DFT results

| formula | space group | functional | minimum optical phonon frequency ω<sub>min</sub> at the Γ point (imaginary modes negative) [cm^-1] |
|---|---|---|---|
| Ba-Pt compound Ba<sub>2</sub>Pt | #166 | GGA-PBEsol | 67.05 |